amorphous In53Sn40Ga7 oxide; r²SCAN (remark: a learned potential made the glass); static dielectric constant 14.9
a-Si–Al–Ti–O (23.3 at.% Si, 8.7 at.% Al, 2.8 at.% Ti and 65.2 at.% O); r²SCAN (remark: a learned potential made the glass); static dielectric constant 4.82
a-WN (atomic ratio W:N = 69:31); r²SCAN (remark: a learned potential made the glass); material density 16.13 g/cm^3; average coordination number 9.85; mean bond length ⟨d⟩ 2.665 Å; formation energy relative to the pure elements 0.0980 eV per atom
a-GeSiSe (atomic ratio Ge:Si:Se = 28:23:49); r²SCAN+rVV10 (remark: a learned potential made the glass); material density 3.961 g/cm^3; Young's modulus (Y) 26.6 GPa; average coordination number 3.01; mean bond length ⟨d⟩ 2.398 Å; formation energy relative to the pure elements -0.180 eV per atom
a-GeTeS (atomic ratio Ge:Te:S = 27:17:56); r²SCAN (remark: a learned potential made the glass); static dielectric constant 8.29
a-GeSbSeS (atomic ratio Ge:Sb:Se:S = 21:25:16:38); r²SCAN+rVV10 (remark: a learned potential made the glass); material density 4.240 g/cm^3; Young's modulus (Y) 23.0 GPa; average coordination number 2.72; mean bond length ⟨d⟩ 2.463 Å; formation energy relative to the pure elements -0.176 eV per atom
a-GeSbTe (atomic ratio Ge:Sb:Te = 34:30:36); r²SCAN+rVV10 (remark: a learned potential made the glass); material density 5.694 g/cm^3; Young's modulus (Y) 30.9 GPa; average coordination number 3.09; mean bond length ⟨d⟩ 2.734 Å; formation energy relative to the pure elements 0.0888 eV per atom
a-GeSeS (atomic ratio Ge:Se:S = 40:22.8:37.2); r²SCAN+D3 (remark: a learned potential made the glass); energy of formation (E_form) -0.225 eV per atom
a-Zr–Hf–La–O (19.8 at.% Zr, 9.2 at.% Hf, 5.1 at.% La and 65.8 at.% O); r²SCAN with HSE06's shift (remark: a learned potential made the glass); theoretical optical band gap (Tauc) 5.20 eV; refractive index at 633 nm 2.145
amorphous Si62Al26Li12 oxide; r²SCAN+rVV10 (remark: a learned potential made the glass); material density 2.421 g/cm^3; Young's modulus (Y) 74.8 GPa; avg. CN of cations 4.05; mean bond length ⟨d⟩ 1.707 Å; formation energy relative to the pure elements -2.97 eV per atom
CoFeYB metallic glass (atomic ratio Co:Fe:Y:B = 74:11:10:5); r²SCAN (remark: a learned potential made the glass); material density 7.812 g/cm^3; average coordination number 12.1; mean bond length ⟨d⟩ 2.596 Å; formation energy relative to the pure elements 0.0426 eV per atom
a-La–Si–Te–O (22.2 at.% La, 12.2 at.% Si, 2.6 at.% Te and 63 at.% O); r²SCAN (remark: a learned potential made the glass); static dielectric constant 17.4
a-Ti–Nb–Ta–O (15.4 at.% Ti, 12.3 at.% Nb, 3.1 at.% Ta and 69.2 at.% O); r²SCAN+rVV10 (remark: a learned potential made the glass); material density 4.642 g/cm^3; Young's modulus (Y) 104 GPa; avg. CN of cations 5.63; mean bond length ⟨d⟩ 1.949 Å; formation energy relative to the pure elements -3.07 eV per atom
amorphous Zr59Ta34Al7 oxide; r²SCAN+rVV10 (remark: a learned potential made the glass); material density 6.219 g/cm^3; Young's modulus (Y) 116 GPa; avg. CN of cations 6.09; mean bond length ⟨d⟩ 2.064 Å; formation energy relative to the pure elements -3.38 eV per atom
a-Si–P–Na–Ba–O (21.3 at.% Si, 7.3 at.% P, 4.2 at.% Na, 2.1 at.% Ba and 65.1 at.% O); r²SCAN (remark: a learned potential made the glass); static dielectric constant 5.07
amorphous Fe64B26Nb10; r²SCAN (remark: a learned potential made the glass); material density 7.372 g/cm^3; average coordination number 11.9; mean bond length ⟨d⟩ 2.480 Å; formation energy relative to the pure elements -0.0151 eV per atom